{"compound": "MnAlSi", "space_group": "I4mm", "method": "HISS", "calculated smallest direct gap [eV]": 3.098, "shear modulus (Hill average) [GPa]": 172.7, "Young's modulus (Hill average) [GPa]": 405.2, "elastic constant C11 [GPa]": 381.8, "elastic constant C12 [GPa]": 116.5, "elastic constant C13 [GPa]": 132.0}
{"compound": "wurtz-stannite Ag2ZnSiS4", "system": "+2% biaxial strain in the (001) plane, other dimensions held", "experiment": "unstrained Ag2ZnSiS4 (monoclinic, Pc): band gap 3.28 eV (direct)", "method": "HSE06", "calculated smallest direct gap [eV]": 2.470}
{"compound": "Ga2NP", "space_group": "Pmc2_1, no. 26", "method": "HSE06", "calculated smallest direct gap [eV]": 1.121}
{"compound": "HfSn2SiO8", "space_group": "I-4m2, no. 119", "method": "HSE06", "calculated smallest direct gap [eV]": 4.208}